* PbCa₂Cl₆ (P3̄1m), ε_biax = +0.75% in the (0001) plane: r2SCAN+D3(BJ) theoretical minimum direct band gap 4.419 eV
* ordered GeSe₀.₂₅Te₀.₇₅ (Pm), at a pressure of 2 GPa: PBEsol theoretical minimum direct band gap 0.151 eV
* Cu6TaVTe8 (P-4m2): HSE06 theoretical minimum direct band gap 1.621 eV, hole effective mass m_h* harmonically averaged over directions 0.421 m₀
* PbBr4 (C2/c), at 8 GPa: HSE06+D3 theoretical minimum direct band gap 1.782 eV, hole effective mass m_h* harmonically averaged over directions 0.506 m₀
* GaIn₄B₂P₇ (Imm2), (010) in-plane biaxial strain of +3%, no out-of-plane cell relaxation: HSE06 theoretical minimum direct band gap 1.139 eV, median of the optical transition energies 4.784 eV
* AuLi₃Cl₄ (R3m): r2SCAN theoretical minimum direct band gap 2.126 eV
* Sc2O2Se (P-3m1): HSE06 theoretical minimum direct band gap 2.900 eV, hole effective mass m_h* harmonically averaged over directions 0.466 m₀
* ordered GaAs₀.₄Sb₀.₆ (I4̄m2), uniaxial strain ∥ [110]: +0.8%: r2SCANh theoretical minimum direct band gap 0.758 eV
* Al₂ZnGeO₆ (P3̄m1): HSE12s theoretical minimum direct band gap 0.921 eV
* Ge₂Bi₂S₂Te₃ (R3m), ε_biax = -1.6% in the (0001) plane: HSE06 theoretical minimum direct band gap 1.097 eV
* MgB₂O₄ (I4/m): r2SCAN0 theoretical minimum direct band gap 7.684 eV
* ScBiSn₂Se₂S₃ (Cm): HSE06 theoretical minimum direct band gap 0.819 eV, median of the optical transition energies 2.786 eV
* Si₂GeC₃ (Cm): HSE06 theoretical minimum direct band gap 2.568 eV
* VRb₂FrTe₄ (I4̄2m): DSH theoretical minimum direct band gap 2.547 eV
* InTlK₄Cl₆ (C2/m), ε_biax = +0.5% in the (010) plane: HSE06 theoretical minimum direct band gap 4.352 eV, strain energy per atom 0.151 meV per atom, ⟨σ_∥⟩ (tension positive) 0.146 GPa
* TiCd₆O₈ (Fm3̄m): LC-ωPBE theoretical minimum direct band gap 6.870 eV
* C₃H₁₂InN (R3m), at a pressure of 3 GPa: r2SCAN+D3(BJ) theoretical minimum direct band gap 5.491 eV
* Te₂I (C2/m), +2.25% shear, axes [001] and [010]: HSE06+D3 theoretical minimum direct band gap 1.353 eV, strain energy per atom 0.624 meV per atom, shear stress σ_s 0.230 GPa
* BPH5Br (Cmc21): HSE06+D3 theoretical minimum direct band gap 6.193 eV, hole effective mass m_h* harmonically averaged over directions 2.897 m₀, median of the optical transition energies 10.30 eV
* NiCaF₆ (R3̄): HSE06 theoretical minimum direct band gap 4.403 eV, median of the optical transition energies 7.002 eV
* In₄HgP₄Te (R3m): r2SCANh+SOC theoretical minimum direct band gap 0.260 eV
* ordered In₀.₇₅Al₀.₂₅As₀.₅Sb₀.₅ (P4̄m2), same cell size and shape as In₃AlP₂Sb₂: GW (G0W0 from r2SCAN) theoretical minimum direct band gap 0.985 eV
* Lu₂O₃ (Cmcm): LDA theoretical minimum direct band gap 2.490 eV [experimental value: Lu2O3 (Ia-3): band gap = 5.5 eV]
* Al₆Ga₂N₆AsP (Cm): HSE06 theoretical minimum direct band gap 0.406 eV
* GeBi₂Te₄ (I4̄m2): HISS theoretical minimum direct band gap 0.202 eV [experimental value: GeBi2Te4 (trigonal, R-3m): band gap = 0.19 eV]
* HfGeN₂O (Cc), ε_biax = -0.5% in the (001) plane: evGW0@PBEsol theoretical minimum direct band gap 5.037 eV
* Hf₂PbSrO₆ (Imm2), ε_biax = +1.5% in the (100) plane: WC theoretical minimum direct band gap 3.655 eV
* ordered In₀.₅Al₀.₅P₀.₅As₀.₅ (Pmm2): HSE06@PBE theoretical minimum direct band gap 1.766 eV
* ordered HgSe₀.₁₂₅Te₀.₈₇₅ (R3m): MGGAC theoretical minimum direct band gap 0.225 eV
* SnY₂Te₄ (Cm), at a pressure of 0.5 GPa: GLLB-SC theoretical minimum direct band gap 1.420 eV
* NaBaHgBi (F-43m), +0.5% biaxial strain in the (111) plane: HSE06 theoretical minimum direct band gap 1.067 eV, strain energy per atom 0.111 meV per atom, ⟨σ_∥⟩ (tension positive) 0.183 GPa
* Zn₂PN₃ (Cmce): GLLB-SC theoretical minimum direct band gap 2.894 eV